First-principles data

Crystal  Space group  System  Theory  Volume [Å³ per atom]
HfS4Se6Sn4  P3m1  -  SevenNet-0+D3(BJ) (machine-learned potential)  23.8
BrClFGeH3  Pnma  -  r²SCAN+rVV10  19.1
Al3As2In4P5  R3m  at a pressure of 4 GPa  HSE06 hybrid DFT  22.9
Ca8Pd  Fm-3m  -  HSE06 hybrid DFT  40.5
double perovskite AlNbO6Sr2  -  +1.5% (111) biaxial strain  HSE06 hybrid DFT  12.0
Zr5Sb4  P63/mcm  -3% biaxial strain in the (11-20) plane  DFT (PBEsol)  20.9
RhLi7  Fm-3m  -  rSCAN  15.8
Pb2S5Zn3  R3m  at a pressure of 4.5 GPa  optB88-vdW  23.7
CGeSi6  Amm2  -  r2SCAN meta-GGA  17.7
ordered Cd0.2Mg0.8Se0.2Te0.8  Imm2  -  r²SCANh  32.4
Fe2CoPd3Ni2  R3m  -  DFT (PBEsol)  12.4
Cs2Se5  C2/m  -  DFT-LDA  30.6